Computed values

rhombohedral HgIn4P4Se (space group R3m, No. 160) by PET-OMat-S (machine-learned potential) -> Hill shear modulus 26.39 GPa, Young's modulus (Voigt–Reuss–Hill average) 68.19 GPa, C11 95.17 GPa, C12 35.39 GPa, C13 30.81 GPa, C33 108.2 GPa
trigonal ordered MnSb0.5As0.25P0.25 (space group P-3m1, No. 164) by DFT-PBEsol -> mean atomic volume 15 A^3/atom
monoclinic Zr3MoSe2Te6 (space group P2/m, No. 10) by r2SCAN+rVV10 -> mean atomic volume 28 A^3/atom
orthorhombic Ti3Co3RuAl (space group C222_1, No. 20) by DFT (r2SCAN) -> lattice parameter a 5.950 Å, lattice parameter b 11.95 Å, lattice parameter c 5.947 Å, density 7.045 g/cm3, average nearest-neighbor distance ⟨dNN⟩ 2.539 Å
cubic RbKHgTe (space group F-43m, No. 216) by PET-MAD-S 1.6 (machine-learned potential) -> Hill shear modulus 8.59 GPa, Young's modulus (Voigt–Reuss–Hill average) 21.76 GPa, C11 23.23 GPa, C12 11.60 GPa, C44 11.16 GPa, polycrystalline Poisson's ratio ν (Hill average) 0.266
orthorhombic La2AlSi2 (space group Immm, No. 71) by DFT (r2SCAN) -> elastic Debye temperature θD 355.3 K
tetragonal TiTa7 (space group P4/mmm, No. 123), [001] axis strained uniaxially by -1% by DFT (r2SCAN) -> average transverse strain 0.384 %
tetragonal Ti3Ru2Al (space group P4/mmm, No. 123), in the unit cell of Ti3Cu2Al by DFT (r2SCAN) -> C33 201.8 GPa, C44 68.51 GPa, polycrystalline Poisson's ratio ν (Hill average) 0.345, longitudinal sound velocity vl (polycrystalline) 6.134 km s⁻¹, transverse sound velocity vt of the polycrystalline aggregate 2.985 km s⁻¹, elastic Debye temperature θD 407.4 K
orthorhombic AuZnGa2 (space group Cmcm, No. 63), in the unit cell of CuZnGa2 by r2SCAN+SOC -> calculated energy gap 0.0 eV
monoclinic VSCl (space group C2/m, No. 12), [010] axis strained uniaxially by -2.4% by r2SCAN+D3(BJ) (remark: doubtful: the average over energy may be far from the value at the Fermi level itself, and can even change the other way) -> electronic density of states near the Fermi level (within about 0.2 eV) 0.642 states/eV per atom
3R-Lu2CCl2, [1-100] axis strained uniaxially by -2% by r2SCAN+D3(BJ) -> lattice parameter a 3.537 Å, lattice parameter c 27.17 Å, density 7.238 g/cm3, average nearest-neighbor distance ⟨dNN⟩ 2.517 Å, min. C–1NN distance 2.406 Å, longest C–X distance (X = first-shell neighbor) 2.442 Å [lab value: unstrained Lu2CCl2 (3R, R-3m): a = 3.602, c = 27.16 Å]
hexagonal NpP (neptunium monophosphide) (space group P6_3/mmc, No. 194) by DFT-PBEsol (remark: without LO-TO splitting) -> ω_max(Γ) 269 cm^-1
FeRh3Al2 (space group P4/mmm), -0.8% biaxial strain in the (001) plane by rSCAN -> electronic density of states near the Fermi level (within about 0.2 eV) 0.361 states/eV per atom, spin polarization ratio near the Fermi energy -37.39 %, maximum local spin moment 3.510 μ_B
tetragonal Cs2NiBr5 (space group P4/mmm, No. 123) by hybrid DFT (HSE06) -> mean atomic volume 38 A^3/atom
MgLi2GeSe4 (space group I-42m) by DFT (r2SCAN) -> formation energy from the elements -1.1 eV atom⁻¹
cubic TiMn4Mo (space group F-43m, No. 216) by DFT (r2SCAN) -> Hill shear modulus 79.57 GPa, Young's modulus (Voigt–Reuss–Hill average) 217.1 GPa, C11 329.0 GPa, C12 235.9 GPa, C44 114.0 GPa, polycrystalline Poisson's ratio ν (Hill average) 0.364
Mn2RuGa3 (space group P4/mmm) by PET-OMat-S (machine-learned potential) (remark: doubtful: it relaxed to a cell whose proportions differ from the given one's by over 8%) -> C44 52.40 GPa, maximum zone-centre phonon frequency ω_max of the modelled cell 230.2 cm^-1, polycrystalline Poisson's ratio ν (Hill average) 0.394
monoclinic B6As5Sb (space group Pm, No. 6), -3% (100) biaxial strain, out-of-plane dimension fixed by PET-OMat-S (machine-learned potential) -> strain energy 27.97 meV per atom, mean in-plane stress σ∥ (positive = tensile) -10.85 GPa
trigonal Nb2Sn3S2Se8 (space group P3m1, No. 156) by r2SCAN+rVV10 -> density 5.683 g/cm3, average nearest-neighbor distance ⟨dNN⟩ 2.633 Å, lattice parameter a 3.678 Å, lattice parameter c 30.88 Å, ⟨dNN⟩ (Nb site, 6-fold coordination) 2.613 Å
orthorhombic SrCo3B (space group Imma, No. 74) by HISS (remark: doubtful: it relaxed to a cell whose proportions differ from the given one's by over 8%) -> electronic density of states near the Fermi level (within about 0.2 eV) 0.182 states/eV per atom, spin polarization ratio near the Fermi energy -4.66 %, maximum local spin moment 1.889 μ_B
trigonal Ba3Nb2ZrO9 (space group P-3m1, No. 164) by SevenNet-0 (machine-learned potential) -> bulk modulus B0 154 GPa
rhombohedral InGaMgO4 (space group R3m, No. 160), +0.8% equibiaxial strain in (0001) by DFT-PBEsol -> electron band mass 0.24 m₀
tetragonal VCo2Ga (space group P4/mmm, No. 123), P4/mmm-type order, 33% pairs of dissimilar atoms by DFT-PBEsol (remark: doubtful) -> total energy with respect to the Fm-3m-ordered phase 68.92 meV per atom
TaTi3SiC2 (space group Cmcm) by DFT (LDA) -> electronic density of states near the Fermi level (within about 0.4 eV) 0.424 states/eV per atom
BaCuAlH6 (space group F-43m) by PET-MAD-S 1.6 (machine-learned potential) -> wavenumber of the lowest-lying optical phonon at the Brillouin zone centre (negative if imaginary) 59.47 cm^-1
tetragonal Fe3PdNi12 (space group P4/mmm, No. 123) by DFT-PBEsol -> formation energy from the elements -0.1 eV atom⁻¹
1T-hafnium diselenide by r2SCAN+rVV10 -> electron band mass 0.49 m₀
tetragonal NbNi8 (space group I4/mmm, No. 139), +1.5% (100) biaxial strain, out-of-plane dimension fixed by DFT-PBEsol -> average nearest-neighbor distance ⟨dNN⟩ 2.470 Å, min. Nb–1NN distance 2.517 Å, longest Nb–X distance (X = first-shell neighbor) 2.553 Å
orthorhombic BeHgCuS3 (space group Imm2, No. 44) by MACE-MPA-0 (machine-learned potential) -> bulk modulus B0 66 GPa
tetragonal Fe2Pt5Zn (space group I4/mmm, No. 139) by MACE-MPA-0 (machine-learned potential) -> mean atomic volume 15 A^3/atom
rhombohedral CsBrF6 (cesium hexafluorobromate) (space group R-3m, No. 166) by DFT-PBEsol -> C33 19.31 GPa, C44 5.27 GPa, polycrystalline Poisson's ratio ν (Hill average) 0.311, longitudinal sound velocity vl (polycrystalline) 2.224 km s⁻¹, transverse sound velocity vt of the polycrystalline aggregate 1.164 km s⁻¹, elastic Debye temperature θD 145.7 K
monoclinic RhAg2Cu2Al5 (space group Cm, No. 8) by hybrid DFT (HSE06) -> calculated energy gap 0.0 eV